HSE06 predicts that NiCu2Si (I-4m2) (remark: doubtful: it includes the strain energy of another functional's geometry) has an enthalpy of formation of -0.17 eV per atom.
vdW-DF2 gives the Zr2AgAl(100) surface (I4/mmm) (d_slab = 8.6 Å) a vacuum work function of 3.48 eV.
GGA-PBEsol predicts that LaY2In (I-4m2) has a second-order elastic constant C13 of 32.72 GPa, a second-order elastic constant C33 of 76.88 GPa, a second-order elastic constant C44 of 31.88 GPa, a Poisson's ratio (Voigt–Reuss–Hill average) of 0.261, a polycrystalline P-wave velocity of 3.649 km/s and a polycrystalline transverse sound velocity of 2.076 km/s.
GGA-PBEsol predicts that a thin film exposing the (001) face of Pt4NiCu4 (slab thickness of about 7 Å, indexed in the ordered cell, Cu atoms nearest the surface replaced with Ag) has an average nearest-neighbor distance of 2.589 Å, a thickness between the outermost atoms of 6.052 Å and a distance from a substituted site to the nearest host atom in the film of 2.673 Å.
HSE06 predicts that Sc8C2BiPb3 (Amm2) has a theoretical band gap of 0.00 eV.
HISS+SOC gives Rb2MgCl2I2 (I4/mmm) a theoretical band gap of 4.81 eV.
MS-B86bl gives Sc2SiSe (R-3m) (remark: doubtful: it includes the strain energy of another functional's geometry) an enthalpy of formation of -1.16 eV per atom.
GGA-PBEsol gives Sn4As3Se (Cmmm) an atomic volume of 23.9 Å³/atom.
HSE06 predicts that the RbNbAsO5Cl(100) surface (P4/nmm) (d_slab = 13.4 Å) has an electron affinity χ of 3.64 eV.
SOGGA predicts that Ni_V (7-fold site) in V5S4 (I4/m) (1 out of 15) has an energy of substitution of 1.32 eV.
r²SCAN predicts that TiFe2Si (Fm-3m) has a G_Hill of 171.4 GPa, an E_VRH of 418.9 GPa, a second-order elastic constant C11 of 490.5 GPa, a second-order elastic constant C12 of 131.6 GPa, a second-order elastic constant C44 of 166.2 GPa and a Poisson's ratio (Voigt–Reuss–Hill average) of 0.222.
HSE12 gives Mg substituting for Co in Co3Si (P63/mmc) (1 in 18) a density of states within about 0.4 eV of the Fermi energy of 0.272 states/eV per atom.
HSE12s gives Pt5AlSn (P4/mmm) a density of states within about 0.4 eV of the Fermi energy of 0.349 states/eV per atom.
r²SCAN predicts that the (10-10) surface of TiCoAl (P-62m) (13.9 Å film) (remark: doubtful: the cells may differ in a second way, such as a distortion that only some of them made, so their differences needn't come from the stated change) has a vacuum work function of 4.54 eV.
HSE06 predicts that the Ti4C3Bi(11-20) surface (R-3m) (d_slab = 7.9 Å) has a density of states within about 0.2 eV of the Fermi energy of 0.414 states/eV per atom.
r²SCAN+SOC gives the MgCuSb(10-10) surface (P6_3mc) (d_slab = 11.2 Å) a density of states within about 0.2 eV of the Fermi energy of 0.164 states/eV per atom.
r²SCAN+rVV10 gives BeH2 (I-42d) a theoretical band gap of 4.95 eV.
r²SCAN gives Rh2Co3 (R-3m) a magnetic moment per atom of 1.47 μ_B/atom.
HSE06 gives a thin film exposing the (100) face of ScAuAg (~9 Å thick, outermost Ag replaced by Cu) a theoretical band gap of 0.00 eV.
SCAN gives Au2SiO3 (Cc) (remark: doubtful) a direction-averaged hole mass mh (harmonic mean) of 1.517 m_e.
GGA-PBEsol gives Si_P in lacroixite (NaAlPO4F) (1 out of 4) an energy of substitution of 1.38 eV.
r²SCAN gives Va_In⁰ (next to 2 N) in In4NAs3 (P-4m2) (periodic cell with 32 atoms) (remark: doubtful: the moment doesn't fit the electron count, so bands are partly filled on this k-mesh) a theoretical energy separation between the highest filled and lowest empty states of 0.000 eV.
GGA-PBEsol gives Pd3In (Pm-3m) an atomic volume of 15.6 Å³/atom.
r²SCAN gives ordered Hf0.25Zr0.5Ti0.25Si2 (Amm2) a density of states within about 0.4 eV of the Fermi energy of 0.275 states/eV per atom.